When Rh3Pb2S2 (space group R-3m) is calculated with r2SCAN meta-GGA, the energy of formation is -0.47 eV per atom. When CaTm2O4 (space group Pnma) is calculated with HSE06 hybrid DFT (remark: 4f levels left out), the computed band gap is 5.48 eV. When OsBe3B (space group Cm) is calculated with GGA-PBE, the volume is 9.2 Å³ per atom. When Ni6H (space group P-31m) is calculated with phonons alone in PBEsol, with the spins held in order, at 300 K, the phonon-limited resistivity at 300 K is 5.06 μΩ cm and the phonon-limited mean free path of electrons at 300 K is 29.6 nm. When CsAuO (space group Pnma) is calculated with PBEsol, on the structure from r2SCAN+rVV10, the electronic permittivity in PBEsol is 4.17. We ran r2SCAN+rVV10 on BaZn2Sb2 (space group I4/mmm) and found that its density is 6.26 g/cm³, its energy above competing phases is 55 meV/atom, its cohesive energy is 2.85 eV/atom and its states at Fermi level is 0.06 per eV per atom. When Fe2S (space group Pnma) is calculated with r2SCAN+rVV10, the volume is 12.7 Å³ per atom. We ran r2SCAN+U on Cd2VO3(PO4) (space group Cm) and found that its bulk modulus is 102 GPa.